## VTaSr$_2$O$_6$ (I4/m, tetragonal)
r²SCAN results
net magnetization: 0.00 μB/atom

## BaB2S4 (Cc)
r2SCAN+rVV10 results
net magnetization: 0.00 μB/atom